With HSE06, we obtain for Al on Si's site next to Ga on Si's site in diamond cubic Si (Fd-3m) (charge -1, spin 1/2, about C3v symmetry, nucleus: Si with 4 Si at 2.35 to 2.36 Å, 5.83 Å from the atom with the most spin, mean of 3 alike) (remark: the isotropic part lacks core polarization) a principal ²⁹Si hyperfine value (smallest in size) of -7.33 MHz, a principal ²⁹Si hyperfine value (middle in size) of -7.65 MHz and a principal ²⁹Si hyperfine value (largest in size) of -12.7 MHz.